Relaxed structures from a DFT study of CH3 on Te's site in free-standing monolayer 2H-MoTe2

They can include metastable forms and reference structures, such as a clean host or a free molecule. Learned potentials proposed many of the starting structures, and made any amorphous part.

A slab (CH3Mo36Te71, net moment 1 μB), relaxed in r2SCAN+rVV10:
111
Lattice="21.2375 0 0 -10.6187 18.3922 0 0 0 20" pbc="T T F"
Te -0.003 2.04 6.71
Te 3.537 2.042 6.99
Te 17.695 2.04 6.975
Te -1.766 5.101 6.998
Te 1.768 5.105 6.99
Te 5.313 5.109 7.032
Te 15.926 5.108 7.04
Te 0 8.186 7.023
Te 10.618 14.301 7.04
Te -8.852 17.375 6.998
Te -5.298 17.362 7.023
Te 5.299 17.363 7.03
Te 8.845 17.367 6.975
Te 7.073 2.042 7.061
Te 10.618 2.044 7.073
Te 14.156 2.042 7.053
Te 8.848 5.106 7.075
Te 12.384 5.107 7.071
Te -3.541 8.171 7.052
Te 3.537 8.168 7.06
Te 7.077 8.173 7.075
Te 10.619 8.172 7.081
Te 14.158 8.171 7.076
Te -5.312 11.237 7.074
Te -1.772 11.237 7.067
Te 1.769 11.24 7.063
Te 5.311 11.237 7.073
Te 8.847 11.234 7.071
Te 12.387 11.238 7.076
Te -7.081 14.303 7.052
Te -3.542 14.302 7.067
Te 0 14.303 7.068
Te 3.535 14.298 7.061
Te 7.078 14.301 7.053
Te -1.768 17.367 7.063
Te 1.763 17.368 7.061
Mo -0.023 0.175 8.696
Mo -1.629 2.955 8.696
Mo 1.613 2.973 8.7
Mo 3.541 0.005 8.79
Mo 17.721 0.011 8.781
Mo 5.27 3.077 8.821
Mo 15.965 3.058 8.818
Mo -3.526 6.105 8.821
Mo 0.007 6.127 8.789
Mo 3.531 6.088 8.821
Mo -1.763 9.175 8.846
Mo 1.756 9.186 8.846
Mo -8.863 15.349 8.821
Mo -5.323 15.341 8.846
Mo 5.311 15.332 8.843
Mo 8.862 15.36 8.818
Mo -3.554 18.383 8.846
Mo 3.546 18.388 8.843
Mo 8.841 3.06 8.864
Mo 12.399 3.065 8.863
Mo 7.065 6.121 8.859
Mo 10.617 6.127 8.873
Mo 14.165 6.116 8.859
Mo -5.302 9.186 8.864
Mo 5.302 9.189 8.863
Mo 8.847 9.194 8.873
Mo 12.39 9.195 8.873
Mo -7.082 12.271 8.864
Mo -3.541 12.259 8.864
Mo -0.001 12.259 8.861
Mo 3.537 12.258 8.862
Mo 7.085 12.268 8.862
Mo 10.611 12.272 8.859
Mo -1.771 15.325 8.861
Mo 1.774 15.327 8.86
Mo -0.002 18.389 8.862
C 0.004 2.044 9.725
Te 7.029 2.044 10.631
Te 14.203 2.042 10.634
Te 17.832 2.049 10.566
Te 3.403 2.053 10.563
Te -1.706 4.977 10.551
Te 1.712 4.984 10.563
Te 5.276 5.088 10.641
Te 15.964 5.083 10.63
Te -3.519 8.131 10.639
Te 0 8.126 10.63
Te 3.516 8.128 10.631
Te -1.769 11.219 10.648
Te -7.105 14.342 10.64
Te -3.555 14.313 10.648
Te 7.102 14.342 10.634
Te 10.616 14.346 10.63
Te -5.349 17.392 10.63
Te 5.354 17.394 10.614
Te -8.93 17.489 10.551
Te 8.922 17.482 10.566
Te 10.619 2.042 10.656
Te 8.835 5.101 10.659
Te 12.397 5.102 10.662
Te 7.066 8.164 10.659
Te 10.618 8.172 10.668
Te 14.168 8.161 10.659
Te -5.311 11.237 10.657
Te 1.767 11.224 10.651
Te 5.309 11.239 10.655
Te 8.848 11.249 10.662
Te 12.384 11.252 10.659
Te 0.001 14.304 10.654
Te 3.55 14.31 10.65
Te -1.784 17.373 10.651
Te 1.781 17.374 10.65
H -0.003 2.041 10.817
H 0.708 2.059 13.183
H 0.09 2.458 13.29

A slab (CH3Mo36Te71, net moment 1 μB), relaxed in HSE06:
111
Lattice="21.0747 0 0 -10.5374 18.2512 0 0 0 20" pbc="T T F"
Te -0.004 2.014 6.486
Te 3.515 2.022 6.744
Te 17.564 2.019 6.707
Te 1.763 5.058 6.744
Te 8.784 17.226 6.707
Te 7.025 2.022 6.812
Te 10.545 2.024 6.819
Te 14.058 2.029 6.802
Te -1.746 5.051 6.768
Te 5.282 5.066 6.778
Te 8.789 5.063 6.822
Te 12.296 5.066 6.816
Te 15.808 5.065 6.786
Te -3.505 8.104 6.801
Te 0.007 8.119 6.771
Te 3.518 8.098 6.812
Te 7.033 8.105 6.822
Te 10.545 8.105 6.825
Te 14.058 8.104 6.826
Te -5.263 11.146 6.819
Te -1.75 11.146 6.819
Te 1.765 11.149 6.812
Te 5.279 11.145 6.819
Te 8.789 11.14 6.817
Te 12.301 11.147 6.826
Te -7.018 14.189 6.802
Te -3.506 14.188 6.819
Te 0.01 14.19 6.815
Te 3.519 14.185 6.808
Te 7.039 14.185 6.803
Te 10.544 14.183 6.787
Te -8.782 17.238 6.768
Te -5.249 17.223 6.772
Te -1.746 17.23 6.812
Te 1.76 17.231 6.808
Te 5.275 17.229 6.789
Mo -0.055 0.157 8.449
Mo -1.638 2.899 8.45
Mo 3.532 0.007 8.538
Mo 17.624 0.025 8.521
Mo 1.602 2.941 8.458
Mo 0.026 6.08 8.538
Mo 14.063 0 8.583
Mo 8.783 3.034 8.603
Mo 12.31 3.041 8.602
Mo 15.867 3.027 8.559
Mo 5.234 3.055 8.565
Mo 3.517 6.031 8.564
Mo 7.018 6.068 8.599
Mo 10.545 6.078 8.612
Mo 14.063 6.061 8.599
Mo 17.568 6.056 8.565
Mo -5.25 9.115 8.605
Mo -1.739 9.097 8.589
Mo 1.748 9.109 8.588
Mo 5.272 9.114 8.603
Mo 8.789 9.118 8.612
Mo 12.299 9.118 8.613
Mo -7.015 12.172 8.605
Mo -3.51 12.158 8.605
Mo 0.011 12.162 8.601
Mo 3.522 12.161 8.601
Mo 7.043 12.165 8.602
Mo 10.534 12.173 8.6
Mo -5.275 15.221 8.589
Mo -1.746 15.205 8.602
Mo 1.77 15.206 8.599
Mo 5.285 15.204 8.583
Mo 12.282 15.212 8.566
Mo 8.809 15.252 8.559
Mo -3.521 18.235 8.588
Mo 0.01 18.246 8.602
C 0.015 2.025 9.483
Te 3.394 2.034 10.307
Te 17.695 2.026 10.325
Te -1.692 4.939 10.277
Te 1.712 4.947 10.307
Te -8.853 17.342 10.278
Te 5.329 17.261 10.335
Te 8.856 17.337 10.325
Te 6.984 2.025 10.362
Te 10.547 2.022 10.388
Te 14.103 2.027 10.364
Te 5.248 5.046 10.379
Te 15.843 5.04 10.368
Te 8.777 5.058 10.391
Te 12.308 5.059 10.396
Te -3.486 8.067 10.375
Te 0.009 8.065 10.371
Te 3.499 8.061 10.362
Te 7.023 8.096 10.391
Te 10.544 8.104 10.402
Te 14.067 8.095 10.389
Te -5.262 11.146 10.394
Te -1.746 11.13 10.379
Te 1.765 11.134 10.383
Te 5.278 11.147 10.388
Te 8.789 11.154 10.396
Te 12.297 11.16 10.389
Te -7.041 14.224 10.376
Te -3.517 14.199 10.38
Te 0.012 14.191 10.388
Te 3.534 14.197 10.382
Te 7.061 14.225 10.364
Te 10.54 14.226 10.368
Te -1.759 17.237 10.383
Te 1.779 17.238 10.382
Te -5.295 17.251 10.371
H 0.003 2.019 10.573
H -0.014 2.993 13.285
H 0.064 2.288 13.514

A slab (CH3Mo36Te71, charge +1), relaxed in HSE06:
111
Lattice="21.0747 0 0 -10.5374 18.2512 0 0 0 20" pbc="T T F"
Te -0.003 2.015 7.925
Te 3.501 2.032 8.131
Te -1.787 5.066 8.13
Te 1.791 5.071 8.105
Te -8.775 17.234 8.121
Te -5.257 17.231 8.143
Te 8.791 17.241 8.135
Te 7.025 2.027 8.169
Te 10.545 2.028 8.18
Te 14.067 2.027 8.183
Te 17.588 2.034 8.153
Te 5.283 5.071 8.157
Te 8.789 5.069 8.181
Te 12.297 5.069 8.182
Te 15.804 5.068 8.163
Te -3.513 8.109 8.174
Te 0.007 8.092 8.155
Te 3.526 8.104 8.176
Te 7.034 8.111 8.181
Te 10.541 8.11 8.181
Te 14.05 8.109 8.185
Te -5.268 11.149 8.176
Te -1.749 11.139 8.182
Te 1.765 11.139 8.179
Te 5.281 11.148 8.179
Te 8.786 11.15 8.181
Te 12.296 11.15 8.178
Te -7.023 14.192 8.167
Te -3.505 14.186 8.175
Te 0.009 14.186 8.176
Te 3.523 14.186 8.181
Te 7.038 14.194 8.174
Te 10.54 14.188 8.151
Te -1.747 17.232 8.176
Te 1.765 17.232 8.179
Te 5.272 17.23 8.153
Mo 3.507 -0.001 9.912
Mo 17.58 0.005 9.926
Mo 0.016 0.133 9.863
Mo -1.614 2.973 9.903
Mo 1.629 2.987 9.871
Mo 5.244 3.051 9.938
H 0.016 4.054 9.864
Mo 0.014 6.039 9.925
Mo 3.51 6.05 9.946
Mo -5.269 15.218 9.95
Mo 8.81 15.229 9.943
Mo 12.276 15.222 9.934
Mo 10.546 0 9.965
Mo 8.78 3.039 9.964
Mo 12.306 3.042 9.968
Mo 15.848 3.052 9.957
Mo 7.023 6.079 9.964
Mo 10.543 6.084 9.972
Mo 14.063 6.074 9.97
Mo 17.561 6.067 9.956
Mo -5.263 9.121 9.968
Mo -1.743 9.091 9.959
Mo 1.754 9.094 9.958
Mo 5.276 9.118 9.969
Mo 8.788 9.122 9.972
Mo 12.294 9.124 9.971
Mo -7.023 12.167 9.962
Mo -3.512 12.155 9.964
Mo 0.01 12.155 9.965
Mo 3.524 12.153 9.967
Mo 7.034 12.169 9.968
Mo 10.542 12.177 9.962
Mo -1.748 15.2 9.962
Mo 1.764 15.202 9.965
Mo 5.286 15.218 9.958
Mo -3.522 18.247 9.951
Mo 3.537 18.244 9.96
C 0.141 1.913 11.043
H -0.802 2.473 11.482
Te 3.428 2.031 11.686
Te 6.997 2.026 11.735
Te 14.078 2.024 11.742
Te 17.632 2.018 11.706
Te -1.75 5.033 11.723
Te 1.753 4.987 11.733
Te 5.263 5.053 11.744
Te -3.505 8.1 11.75
Te 0.01 8.059 11.741
Te 3.512 8.08 11.742
Te -1.748 11.134 11.745
Te 1.763 11.131 11.748
Te -7.038 14.218 11.732
Te -3.516 14.195 11.743
Te 3.529 14.192 11.747
Te 7.055 14.218 11.741
Te 10.545 14.215 11.744
Te -5.292 17.25 11.731
Te -1.761 17.236 11.743
Te 1.771 17.234 11.749
Te 5.303 17.243 11.743
Te -8.82 17.298 11.686
Te 8.854 17.315 11.694
Te 10.54 2.026 11.753
Te 8.78 5.064 11.754
Te 12.3 5.066 11.759
Te 15.818 5.061 11.761
Te 7.029 8.104 11.758
Te 10.542 8.11 11.764
Te 14.054 8.109 11.756
Te 5.28 11.149 11.758
Te -5.269 11.155 11.755
Te 8.791 11.159 11.755
Te 12.296 11.161 11.753
Te 0.007 14.187 11.753
H 0.471 1.753 12.075

A slab (CH3Mo36Te71, net moment 1 μB), relaxed in HSE06:
111
Lattice="21.0747 0 0 -10.5374 18.2512 0 0 0 20" pbc="T T F"
Te 0.067 1.979 7.89
Te 3.529 2.022 8.126
Te 1.782 5.071 8.109
Te -8.753 17.215 8.12
Te -5.245 17.224 8.145
Te 8.79 17.26 8.141
Te 7.026 2.025 8.176
Te 10.527 2.029 8.182
Te 14.032 2.036 8.17
Te 17.586 2.093 8.216
Te -1.836 5.036 8.191
Te 5.273 5.072 8.163
Te 8.772 5.074 8.189
Te 12.271 5.075 8.2
Te 15.755 5.092 8.157
Te -3.537 8.13 8.162
Te -0.014 8.082 8.16
Te 3.508 8.107 8.187
Te 7.018 8.119 8.193
Te 10.524 8.121 8.189
Te 14.032 8.131 8.198
Te -1.758 11.137 8.196
Te 1.754 11.141 8.189
Te -5.277 11.163 8.178
Te 5.268 11.158 8.188
Te 8.772 11.163 8.192
Te 12.283 11.164 8.189
Te -7.02 14.192 8.171
Te -3.504 14.187 8.181
Te 0.005 14.188 8.181
Te 3.516 14.196 8.189
Te 7.029 14.213 8.189
Te 10.533 14.2 8.158
Te -1.748 17.231 8.181
Te 1.762 17.242 8.196
Te 5.271 17.254 8.158
Mo 17.574 0.006 9.933
Mo 0.056 0.121 9.859
Mo -1.465 2.884 9.907
Mo 1.667 2.958 9.868
Mo 5.25 3.049 9.944
H 0.078 4.027 9.859
Mo 0.006 6.044 9.93
Mo 8.813 15.246 9.949
Mo 12.284 15.214 9.94
Mo -7.012 18.242 9.912
Mo 10.531 0.007 9.973
Mo 14.073 0.016 9.967
Mo 8.77 3.041 9.971
Mo 12.276 3.031 9.976
Mo 15.738 3.106 9.963
Mo 3.504 6.049 9.951
Mo 7.007 6.082 9.971
Mo 10.515 6.097 9.98
Mo 14.032 6.097 9.977
Mo 17.461 6.129 9.962
Mo -1.76 9.083 9.966
Mo 1.732 9.096 9.965
Mo 5.259 9.128 9.977
Mo 8.773 9.133 9.98
Mo 12.272 9.141 9.979
Mo -5.27 9.151 9.975
Mo -7.027 12.178 9.969
Mo -3.523 12.162 9.971
Mo 0.003 12.162 9.972
Mo 3.514 12.16 9.975
Mo 7.02 12.18 9.976
Mo 10.529 12.192 9.969
Mo -5.267 15.218 9.955
Mo -1.749 15.202 9.969
Mo 1.755 15.202 9.973
Mo 5.271 15.238 9.965
Mo -3.52 18.243 9.957
C 0.223 1.871 11.083
H -0.724 2.436 11.517
Te 3.448 2.02 11.691
Te 6.996 2.023 11.741
Te 17.628 2.075 11.658
Te -1.799 5.006 11.675
Te 1.745 4.977 11.73
Te -0.011 8.047 11.747
Te 3.494 8.081 11.744
Te -1.758 11.131 11.745
Te -7.035 14.22 11.741
Te -3.517 14.198 11.75
Te 7.047 14.239 11.741
Te -5.286 17.246 11.738
Te 1.768 17.244 11.747
Te -8.801 17.286 11.687
Te 8.863 17.341 11.692
Te 10.521 2.027 11.766
Te 14.045 2.034 11.769
Te 5.251 5.053 11.751
Te 8.763 5.069 11.761
Te 12.274 5.072 11.758
Te 15.769 5.085 11.782
Te -3.528 8.12 11.774
Te 7.013 8.112 11.762
Te 10.525 8.122 11.772
Te 14.037 8.131 11.758
Te 1.751 11.132 11.753
Te -5.278 11.169 11.767
Te 5.267 11.159 11.766
Te 8.777 11.172 11.761
Te 12.283 11.176 11.758
Te 0.002 14.189 11.762
Te 3.523 14.202 11.754
Te 10.54 14.229 11.75
Te -1.763 17.235 11.752
Te 5.303 17.268 11.752
H 0.559 1.697 12.11

A slab (CH3Mo36Te71, charge -1, net moment 2 μB), relaxed in HSE06:
111
Lattice="21.0747 0 0 -10.5374 18.2512 0 0 0 20" pbc="T T F"
Te 0.071 1.88 7.872
Te 3.533 1.99 8.106
Te -0.012 8.214 8.079
Te -8.728 17.162 8.115
Te -5.236 17.212 8.143
Te 8.781 17.204 8.135
Te 7.019 2.022 8.186
Te 10.534 2.028 8.187
Te 14.04 2.02 8.165
Te 17.593 2.054 8.201
Te 1.708 5.046 8.188
Te 5.247 5.057 8.161
Te 8.772 5.062 8.189
Te 12.295 5.062 8.204
Te 15.806 5.071 8.176
Te -3.501 8.145 8.158
Te 3.483 8.105 8.194
Te 7.007 8.095 8.202
Te 10.535 8.097 8.193
Te 14.063 8.113 8.203
Te 5.267 11.144 8.186
Te 8.775 11.131 8.193
Te 12.296 11.135 8.191
Te -5.262 11.158 8.177
Te -1.756 11.181 8.2
Te 1.766 11.18 8.193
Te -7.002 14.164 8.169
Te -3.496 14.199 8.179
Te 0.011 14.21 8.178
Te 3.52 14.201 8.186
Te 7.027 14.181 8.19
Te 10.54 14.161 8.158
Te -1.742 17.238 8.181
Te 1.766 17.243 8.198
Te 5.273 17.235 8.158
Te -1.751 5.008 8.262
Mo 0.06 0.028 9.85
Mo -1.446 2.75 9.906
Mo 1.657 2.83 9.867
Mo 5.224 3.031 9.943
H 0.104 3.744 9.853
Mo 0.009 6.329 9.938
Mo 8.812 15.203 9.947
Mo 12.301 15.168 9.937
Mo -6.999 18.22 9.91
Mo 7.039 18.225 9.93
Mo 10.535 0.007 9.975
Mo 14.078 0.005 9.969
Mo 8.774 3.037 9.973
Mo 12.294 3.016 9.978
Mo 15.75 3.052 9.965
Mo 3.506 6.051 9.95
Mo 6.998 6.05 9.971
Mo 10.523 6.074 9.981
Mo 14.059 6.08 9.979
Mo 17.506 6.166 9.963
Mo -1.736 9.136 9.968
Mo 1.713 9.143 9.966
Mo 5.245 9.123 9.977
Mo 8.778 9.106 9.981
Mo 12.289 9.115 9.98
Mo -5.243 9.154 9.976
Mo -7.014 12.156 9.97
Mo -3.526 12.187 9.973
Mo 0.01 12.201 9.974
Mo 3.532 12.179 9.977
Mo 7.022 12.151 9.976
Mo 10.535 12.158 9.969
Mo -5.259 15.21 9.955
Mo -1.743 15.216 9.971
Mo 1.762 15.209 9.975
Mo 5.274 15.224 9.966
Mo -3.516 18.233 9.958
C 0.229 1.749 11.101
H -0.704 2.344 11.526
Te -1.717 4.976 11.605
Te 3.443 1.988 11.711
Te 6.987 2.02 11.733
Te 17.638 2.035 11.672
Te 1.679 4.957 11.655
Te 3.47 8.078 11.737
Te -1.756 11.174 11.745
Te -7.02 14.194 11.741
Te 7.047 14.208 11.739
Te 10.548 14.192 11.746
Te -8.783 17.234 11.679
Te -5.28 17.234 11.739
Te 1.773 17.245 11.75
Te 8.861 17.289 11.687
Te 10.528 2.026 11.766
Te 14.054 2.017 11.777
Te 5.224 5.038 11.752
Te 8.762 5.057 11.764
Te 12.297 5.059 11.755
Te 15.819 5.064 11.765
Te -3.493 8.135 11.781
Te 7.002 8.088 11.752
Te 10.535 8.098 11.769
Te 14.067 8.114 11.754
Te -0.009 8.18 11.834
Te 5.267 11.145 11.769
Te 8.781 11.141 11.76
Te 12.295 11.148 11.756
Te -5.264 11.165 11.771
Te 1.764 11.17 11.753
Te -3.51 14.211 11.755
Te 0.007 14.212 11.769
Te 3.529 14.208 11.759
Te -1.759 17.242 11.757
Te 5.308 17.25 11.752
H 0.555 1.566 12.128

A slab (CH3Mo36Te71, charge -1), relaxed in HSE06:
111
Lattice="21.0747 0 0 -10.5374 18.2512 0 0 0 20" pbc="T T F"
Te 0.111 1.964 7.862
Te 3.574 1.99 8.098
Te 1.775 5.046 8.126
Te -3.545 8.143 8.148
Te -8.738 17.205 8.129
Te -5.223 17.204 8.138
Te 8.794 17.266 8.131
Te 7.041 2.009 8.178
Te 10.529 2.016 8.181
Te 14.031 2.035 8.161
Te -1.884 5.038 8.223
Te 5.268 5.059 8.163
Te 8.767 5.065 8.189
Te 12.255 5.063 8.205
Te 15.726 5.102 8.153
Te -0.018 8.062 8.159
Te 3.5 8.094 8.191
Te 7.011 8.111 8.201
Te 10.519 8.118 8.191
Te 14.029 8.133 8.208
Te -1.752 11.126 8.203
Te 1.758 11.132 8.195
Te -5.274 11.166 8.176
Te 5.269 11.154 8.192
Te 8.77 11.162 8.195
Te 12.281 11.166 8.193
Te -7.009 14.185 8.166
Te -3.49 14.178 8.181
Te 0.017 14.18 8.182
Te 3.526 14.195 8.192
Te 7.035 14.221 8.202
Te 10.538 14.202 8.159
Te -1.731 17.217 8.178
Te 1.78 17.24 8.209
Te 5.29 17.27 8.163
Te 17.629 2.144 8.282
Mo 0.064 0.116 9.857
Mo -1.315 2.895 9.916
Mo 1.724 2.861 9.856
Mo 5.26 3.027 9.939
H 0.112 4.09 9.875
Mo -0.031 6.042 9.934
Mo -8.773 15.197 9.939
Mo -6.974 18.232 9.905
Mo 7.059 18.248 9.939
Mo 10.534 0 9.974
Mo 14.092 0.028 9.972
Mo 8.779 3.031 9.971
Mo 12.27 3.009 9.978
Mo 15.687 3.132 9.968
Mo 3.511 6.039 9.952
Mo 7.003 6.066 9.972
Mo 10.502 6.092 9.981
Mo 14.01 6.091 9.978
Mo 17.386 6.175 9.962
Mo -1.765 9.07 9.967
Mo 1.726 9.086 9.968
Mo 5.25 9.124 9.98
Mo 8.771 9.132 9.982
Mo 12.263 9.143 9.98
Mo -5.259 9.163 9.975
Mo -7.021 12.178 9.969
Mo -3.52 12.159 9.971
Mo 0.009 12.157 9.974
Mo 3.52 12.159 9.979
Mo 7.02 12.177 9.98
Mo 10.526 12.195 9.97
Mo -5.254 15.205 9.953
Mo -1.735 15.194 9.97
Mo 1.765 15.192 9.976
Mo 5.27 15.249 9.97
Mo 8.828 15.259 9.95
Mo -3.502 18.221 9.954
C 0.29 1.845 11.097
H -0.677 2.444 11.514
Te 17.667 2.128 11.606
Te -1.857 5.012 11.645
Te 3.483 1.988 11.702
Te 7.007 2.007 11.734
Te 1.741 4.935 11.704
Te 5.247 5.036 11.749
Te 3.486 8.066 11.745
Te 14.034 8.134 11.749
Te -1.754 11.12 11.74
Te -7.023 14.214 11.743
Te -3.505 14.19 11.749
Te 7.055 14.246 11.735
Te -5.267 17.228 11.736
Te 1.782 17.242 11.741
Te -8.782 17.28 11.671
Te 8.878 17.35 11.701
Te 10.522 2.015 11.77
Te 14.041 2.034 11.786
Te 8.757 5.059 11.762
Te 12.257 5.06 11.755
Te 15.739 5.099 11.788
Te -0.017 8.029 11.754
Te -3.537 8.134 11.789
Te 7.007 8.102 11.758
Te 10.52 8.118 11.772
Te 1.754 11.123 11.754
Te -5.276 11.172 11.768
Te 5.268 11.154 11.77
Te 8.777 11.171 11.763
Te 12.283 11.177 11.756
Te 0.011 14.182 11.765
Te 3.532 14.201 11.759
Te 10.548 14.231 11.751
Te -1.751 17.222 11.755
Te 5.322 17.283 11.758
H 0.591 1.681 12.138

A slab (CH3Mo36Te71, charge -1), relaxed in HSE06:
111
Lattice="21.0747 0 0 -10.5374 18.2512 0 0 0 20" pbc="T T F"
Te 0.093 1.969 7.785
Te 3.531 2.019 8.038
Te 7.033 2.016 8.021
Te 10.525 2.021 8.014
Te 14.02 2.033 7.995
Te 1.735 5.006 8.037
Te 5.257 5.06 8.016
Te 8.762 5.069 8.035
Te 12.264 5.068 8.041
Te 15.745 5.107 7.999
Te -3.533 8.125 8
Te -0.02 8.066 8.014
Te 7.01 8.111 8.039
Te 10.522 8.121 8.026
Te 14.036 8.138 8.045
Te -1.754 11.128 8.047
Te 1.756 11.133 8.034
Te -5.271 11.163 8.017
Te 5.266 11.151 8.03
Te 8.773 11.166 8.039
Te 12.284 11.169 8.03
Te -7.014 14.193 8.025
Te -3.496 14.183 8.02
Te 0.012 14.183 8.019
Te 3.524 14.197 8.033
Te 7.036 14.225 8.042
Te 10.539 14.21 8.009
Te -8.746 17.224 8.003
Te -5.233 17.216 7.994
Te -1.742 17.224 8.024
Te 1.774 17.241 8.041
Te 5.289 17.27 8.006
Te 8.81 17.286 8.026
Te 17.596 2.139 8.129
Te -1.836 4.975 8.137
Te 3.49 8.077 8.053
Mo 10.533 0.005 9.81
Mo 14.08 0.025 9.811
Mo 17.559 0.017 9.8
Mo 0.095 0.131 9.768
Mo -1.401 2.814 9.809
Mo 1.658 2.904 9.79
Mo 5.296 3.048 9.812
Mo 8.779 3.028 9.812
Mo 12.266 3.01 9.812
Mo 15.659 3.134 9.811
Mo 3.51 6.023 9.823
Mo -0.006 6.063 9.807
Mo 6.996 6.074 9.819
Mo 10.508 6.098 9.816
Mo 14.019 6.099 9.816
Mo 17.411 6.158 9.82
Mo -1.767 9.076 9.816
Mo 1.719 9.1 9.818
Mo 5.256 9.124 9.821
Mo 8.773 9.129 9.819
Mo 12.264 9.147 9.817
Mo -5.253 9.161 9.816
Mo -7.019 12.171 9.812
Mo -3.523 12.167 9.812
Mo 0.01 12.164 9.814
Mo 3.517 12.158 9.817
Mo 7.014 12.18 9.818
Mo 10.535 12.198 9.814
Mo -8.781 15.207 9.803
Mo -5.247 15.213 9.803
Mo -1.741 15.194 9.809
Mo 1.758 15.198 9.812
Mo 5.27 15.247 9.812
Mo 8.823 15.238 9.807
Mo -6.977 18.213 9.784
Mo -3.509 18.233 9.805
C 0.11 1.764 11.204
Te 17.582 2.121 11.492
H -0.795 2.471 11.487
H 0.999 2.474 11.466
Te -1.824 4.979 11.494
Te 8.846 17.324 11.548
Te 3.533 1.991 11.554
Te 7.035 2.009 11.598
Te 10.525 2.019 11.608
Te 14.02 2.031 11.628
Te 1.715 4.995 11.578
Te 5.261 5.052 11.621
Te 8.765 5.064 11.597
Te 12.264 5.065 11.588
Te 15.739 5.103 11.634
Te -3.532 8.128 11.635
Te -0.022 8.059 11.613
Te 3.487 8.079 11.589
Te 7.012 8.11 11.602
Te 10.524 8.119 11.609
Te 14.037 8.138 11.587
Te -1.756 11.13 11.581
Te 1.753 11.136 11.599
Te -5.272 11.168 11.61
Te 5.266 11.155 11.608
Te 8.776 11.17 11.596
Te 12.286 11.173 11.599
Te -7.017 14.205 11.587
Te -3.501 14.19 11.596
Te 0.009 14.187 11.604
Te 3.525 14.202 11.595
Te 7.042 14.236 11.584
Te 10.544 14.22 11.608
Te -5.249 17.222 11.601
Te -1.748 17.224 11.592
Te 1.774 17.243 11.581
Te -8.764 17.257 11.566
Te 5.298 17.275 11.608
H 0.121 1.33 12.215

A slab (CH3Mo36Te71, net moment 1 μB), relaxed in HSE06:
111
Lattice="21.0747 0 0 -10.5374 18.2512 0 0 0 20" pbc="T T F"
Te 0.002 1.915 7.903
Te 3.494 2.005 8.113
Te 17.598 2.006 8.138
Te 0.006 8.232 8.07
Te 10.539 14.154 8.15
Te -8.76 17.184 8.118
Te -5.256 17.222 8.141
Te 5.268 17.22 8.149
Te 8.77 17.189 8.127
Te 7.008 2.029 8.182
Te 10.544 2.031 8.18
Te 14.081 2.028 8.191
Te -1.703 5.049 8.206
Te 1.712 5.055 8.188
Te 5.248 5.061 8.155
Te 8.779 5.06 8.183
Te 12.307 5.061 8.185
Te 15.841 5.058 8.16
Te -3.483 8.111 8.182
Te 3.494 8.109 8.185
Te 7.014 8.093 8.193
Te 10.541 8.09 8.181
Te 14.07 8.09 8.193
Te -5.259 11.141 8.172
Te 5.272 11.141 8.177
Te 8.781 11.123 8.183
Te 12.301 11.124 8.181
Te -1.755 11.185 8.186
Te 1.771 11.185 8.185
Te -7.013 14.166 8.165
Te -3.505 14.201 8.173
Te 0.008 14.214 8.171
Te 3.52 14.2 8.178
Te 7.028 14.168 8.176
Te -1.749 17.244 8.176
Te 1.765 17.244 8.18
Mo 0.007 0.046 9.851
Mo -1.582 2.844 9.903
Mo 1.605 2.854 9.871
Mo 5.207 3.04 9.94
H 0.01 3.766 9.854
Mo 3.511 6.061 9.947
Mo 0.013 6.344 9.933
Mo -5.27 15.214 9.949
Mo 8.804 15.19 9.94
Mo 12.284 15.177 9.931
Mo -7.024 18.233 9.91
Mo 7.036 18.23 9.922
Mo 10.544 0.008 9.966
Mo 8.778 3.037 9.966
Mo 12.308 3.038 9.969
Mo 15.88 3.041 9.957
Mo 14.083 6.048 9.969
Mo 7.005 6.051 9.965
Mo 10.543 6.07 9.972
Mo 17.567 6.072 9.956
Mo -5.243 9.122 9.967
Mo -1.718 9.143 9.96
Mo 1.727 9.147 9.96
Mo 5.253 9.122 9.97
Mo 8.787 9.099 9.972
Mo 12.298 9.099 9.971
Mo 7.028 12.146 9.968
Mo 10.54 12.148 9.96
Mo 14.06 12.145 9.961
Mo -3.525 12.18 9.964
Mo 0.009 12.201 9.966
Mo 3.537 12.179 9.969
Mo -1.747 15.218 9.963
Mo 1.762 15.217 9.966
Mo 5.282 15.214 9.957
Mo -3.528 18.24 9.952
Mo 3.542 18.239 9.96
C 0.141 1.791 11.064
H -0.79 2.396 11.494
Te -1.67 5.014 11.645
Te 3.412 2.003 11.706
Te 6.979 2.026 11.726
Te 14.094 2.025 11.734
Te 17.644 1.987 11.718
Te 1.683 4.974 11.656
Te 5.228 5.044 11.75
Te -3.475 8.102 11.741
Te 3.482 8.085 11.736
Te 7.01 8.087 11.748
Te 14.073 8.09 11.746
Te 12.3 11.136 11.749
Te -1.756 11.179 11.743
Te 1.769 11.177 11.746
Te -7.031 14.193 11.731
Te -3.518 14.211 11.745
Te 7.047 14.194 11.738
Te 10.545 14.182 11.74
Te -8.813 17.25 11.674
Te -5.295 17.241 11.733
Te -1.763 17.248 11.746
Te 1.771 17.246 11.749
Te 5.303 17.234 11.744
Te 8.842 17.268 11.69
Te 10.54 2.029 11.755
Te 8.771 5.056 11.755
Te 12.31 5.058 11.757
Te 15.855 5.051 11.764
Te 10.542 8.092 11.764
Te 0.007 8.201 11.832
Te -5.262 11.147 11.758
Te 5.273 11.143 11.763
Te 8.787 11.134 11.754
Te 0.006 14.216 11.76
Te 3.528 14.207 11.751
H 0.454 1.613 12.097
